HSE06 on r2SCAN geometries predicts that a Zn atom (bonded to 4 O; 3.07 Å from the defect) at an O vacancy with one H 3.4 Å away (charge -1; as H on metal; the missing O was bonded to 3 In and 1 Zn; the metals nearest to the vacant site are In at 1.7 Å, Zn at 2.0 Å, Zn at 2.2 Å, Zn at 2.7 Å and Zn at 3.0 Å) in amorphous indium zinc oxide with an atomic In:Zn ratio of 1:3 (remark: such values missed their lab check; a learned potential made the glass; it may ionize in a larger cell; metals trap two of the electrons, and in HSE06 such forms are almost never as stable as charge +1) has a C_Q (e²qQ/h) of ⁶⁷Zn of 12.2 MHz.